At the DFT (r2SCAN) level, monoclinic S3 Ti2 in C2/m shows a crystal density of 3.66 g/cm^3, an E_compound − E_competing phases of 22 meV/atom, a cohesive energy of 5.25 eV/atom and an electronic density of states at the Fermi level N(EF) of 0.61 per eV per atom. Measurements on S3 Ti2 (hexagonal) find a density of 3.56 g/cm³.
At the DFT (r2SCAN) level, I-Cu2WS4 shows an ion-clamped dielectric constant (r²SCAN) of 6.32.
At the the study of doping limits (r²SCAN, against HSE06's band edges) level, monoclinic O6 Pm2 Se1 in P2_1/c shows an E_CBM − E_pin for n-type doping of 1.26 eV and a p-type Fermi-level pinning energy above the valence-band maximum of 1.00 eV.
At the r²SCAN+rVV10 level, a neutral vacancy on the tellurium sublattice in trigonal As2 Cd1 Li4 Mg1 Te1 in P3m1 shows a net moment change per monovacancy (ΔM_vac) of 0.00 Bohr magnetons.
According to DFT (r2SCAN), triclinic F7 Pb1 Sb1 in P-1 has a modulus of elasticity in shear of 9 GPa and an E of 24 GPa.
According to DFT (r2SCAN), BaSrY26Zn5S23 in P4/mmm has a modulus of elasticity in shear of 51 GPa and an E of 126 GPa.
At the DFT (r2SCAN) level, tetragonal Al1 Be1 Fe4 Ti2 in P4/mmm shows a crystal density of 5.94 g/cm^3, an E_compound − E_competing phases of 167 meV/atom, a cohesive energy of 4.54 eV/atom and an electronic density of states at the Fermi level N(EF) of 0.66 per eV per atom.
At the DFT (r2SCAN) level, monoclinic Al1 Ge1 Ni2 in P2_1 shows a formation energy of -0.41 eV/atom.
At the hybrid DFT (HSE06) level, rhombohedral S3 Sb1 V1 in R-3 shows a calculated energy band gap of 1.03 eV.
At the DFT (r2SCAN) level, tetragonal Li1 O6 Ta1 Te1 in P4_2nm shows an atomic volume of 11.2 Å³/atom.
At the DFT (r2SCAN) level, PtGe2 in Fm-3m shows an ωp,min over all directions of 6.27 eV, a plasma frequency maximized over polarization directions of 6.27 eV, an ωp,a of 6.27 eV, a b-axis plasma energy ħω_p of 6.27 eV, an unscreened plasma frequency along c of 6.27 eV and a root-mean-square band velocity at EF of 8.62 10⁵ m/s.
At the DFT (r2SCAN) level, hexagonal Co3 Cs1 S4 in P6/mmm shows a formation energy of -0.65 eV/atom.
At the r²SCAN+U level, triclinic F16 Ga1 La16 Ni7 O24 in P-1 shows a bulk modulus of 104 GPa.
According to DFT (r2SCAN), orthorhombic N8 Y1 Zr5 in Pmn2_1 has a bulk modulus of 186 GPa.
According to DFT (r2SCAN), monoclinic Cr2 O12 Ti1 Zr2 in C2/c has an atomic volume of 18.1 Å³/atom.
According to DFT (r2SCAN), orthorhombic K2 O3 Sn1 in Pnma has a bulk modulus of 52 GPa.